First-principles data

K2CaBr4 [C2/m] was studied in SevenNet-l3i5+D3(BJ) (machine-learned potential), where its enthalpy of formation equals -2.12 eV atom⁻¹. Within PET-OMAD-S (machine-learned potential), tetragonal Sn3IrLa [No. 107] is found to have an enthalpy of formation of -0.60 eV atom⁻¹. Within SCAN, rhombohedral ZnBaS2 [No. 166] (remark: doubtful: it includes the strain energy of another functional's geometry) is found to have an enthalpy of formation of -1.47 eV atom⁻¹. Within MS-B86bl, Hf3TaSe6Te2 [P2/m] (remark: doubtful: it includes the strain energy of another functional's geometry) is found to have an enthalpy of formation of -1.03 eV atom⁻¹. Within LDA, orthorhombic Zn2Cd2SSe3 [No. 38] (remark: doubtful: it includes the strain energy of another functional's geometry) is found to have an enthalpy of formation of -0.61 eV atom⁻¹. rhombohedral ZnCd4Se2Te3 [No. 160] was studied in LDA, where its enthalpy of formation equals -0.40 eV atom⁻¹. Within r2SCAN, rhombohedral gadolinium aluminate [No. 167] is found to have an enthalpy of formation of -3.57 eV atom⁻¹. Experimentally, GdAlO3 (perovskite, Pnma) has a formation enthalpy of -1785 kJ/mol (298 K). Hf3SnSe8 [P2] was studied in r2SCAN, where its enthalpy of formation equals -1.11 eV atom⁻¹. Within r2SCAN, tetragonal AgLiTi4 [No. 123] is found to have an enthalpy of formation of 0.05 eV atom⁻¹. orthorhombic Cd3MgSeTe3 [No. 38] was studied in PBEsol, where its enthalpy of formation equals -0.52 eV atom⁻¹. IrRhCdIn [F-43m] was studied in PBEsol, where its enthalpy of formation equals -0.10 eV atom⁻¹. trigonal Cd5ZnO6 [No. 157] was studied in SevenNet-0+D3(BJ) (machine-learned potential), where its enthalpy of formation equals -1.11 eV atom⁻¹. tetragonal AlCuRh2 [No. 123] was studied in LDA (remark: doubtful: it includes the strain energy of another functional's geometry), where its enthalpy of formation equals -0.50 eV atom⁻¹. tetragonal ZnCd3Ca [No. 107] was studied in BEEF-vdW, where its enthalpy of formation equals -0.19 eV atom⁻¹. Within vdW-DF2, NaGeCl3 [R3c] is found to have an enthalpy of formation of -1.59 eV atom⁻¹. cubic AlCuRuNb [No. 216] was studied in r2SCAN-L, where its enthalpy of formation equals -0.31 eV atom⁻¹.